Computed values

Crystal & System & Method & Remark & k∥-conserving fraction of electron reflection & Fraction of electrons reflected into a different band \\
\hline
CsCl-type RuAl(110) under a thin melt-quenched Al2O3 layer & layer of 50 atoms per nm², mean of 2 samples, 101 Å² surface cell & DFT-r2SCAN & not checked against measurements; a learned potential made the layer & 0.53 & 0.37 \\
fcc Rh(111) roughened by a half-monolayer strip of its own atoms between two straight steps & steps about 14.0 Å apart, 75 Å² surface cell & DFT-r2SCAN & not checked against measurements & 0.31 & 0.39 \\
fcc Rh(111) under a graphene monolayer & 100 Å² surface supercell & DFT-r2SCAN & not checked against measurements & 0.99 & 0.27 \\
D019 Al3Y(0001) under a thin melt-quenched Al2O3 layer & surface cell of 137 Å², layer of 51 atoms/nm², ensemble average over 2 samples & DFT-r2SCAN & not checked against measurements; a learned potential made the layer & 0.38 & 0.44 \\
CsCl-type NiAl(100) (Al-term.) + 1 Cl(ads) per cell & 131 Å² surface supercell & DFT-r2SCAN & not checked against measurements & 0.95 & 0.01 \\
fcc Al(111) roughened by 0.75 monolayer of its own atoms on random lattice sites & mean of 2 samples, 111 Å² surface cell & DFT-r2SCAN & not checked against measurements & 0.40 & 0.09 \\
bcc Mo(100) with one adsorbed S atom per cell & 159 Å² surface cell & DFT-r2SCAN & not checked against measurements; the bare face reconstructs in this cell & 0.72 & 0.41 \\
fcc Al(100) with a thin Al$_{2}$O$_{3}$ capping layer generated by melt-quench & surface cell of 128 Å², layer of 51 atoms/nm², ensemble average over 2 samples & DFT-r2SCAN & not checked against measurements; a learned potential made the layer & 0.28 & 0.11 \\
Al-terminated C2/m CuAl(001) with one adsorbed F atom per cell & cut with its top layer 0.22 Å above the next (Al) layer, termination variant 1, 146 Å² surface cell, cell with β = 125° & DFT-r2SCAN & not checked against measurements; the bare face reconstructs in this cell & 0.60 & 0.47 \\
F-covered fcc Cu(100), 7.8 F atoms nm⁻², random deposition followed by annealing & averaged over 2 configurations, surface cell area 102 Å² & DFT-r2SCAN & not checked against measurements & 0.54 & 0.00 \\
Si-terminated fluorite CoSi2(111) under a thin melt-quenched Si3N4 layer & 48 added atoms per nm², averaged over 2 structures, slab cut so its surface layer lies 0.77 Å above the subsurface (Co) layer, lateral cell area 147 Å² & DFT-r2SCAN & not checked against measurements; a learned potential made the layer & 0.33 & 0.52 \\
bcc W(110) with one adsorbed C atom per cell & 114 Å² surface cell & DFT-r2SCAN & not checked against measurements & 0.73 & 0.17 \\